Calculated properties

monoclinic Ge₂N₄Si in Cc, monoclinic, sheared by +2.4% between the [100] and [010] axes
functional: HSE06@PBE
computed minimum direct band gap: 3.834 eV